DFT results

Task: estimate the r2SCAN meta-GGA result for monoclinic AlZr$_2$Ti$_2$TaN$_6$ in C2/m.
Answer: compression modulus 280 GPa

Q: What does r²SCAN+D4 give for rhombohedral lutetium(III) telluride in R$\bar{3}$m?
A: The compression modulus is 24 GPa.